{"formula": "YHfTaO6", "sg": "Pna21", "xc": "HSE06, of the electrons alone, at long wavelengths", "refractive index": 2.043, "birefringence": 0.031}
{"formula": "cubic Li5AlH2F6", "sg": "P4332, no. 212", "xc": "PBE0", "theoretical least direct gap [eV]": 7.51, "density [g/cm³]": 2.20, "energy above competing phases [meV/atom]": 48}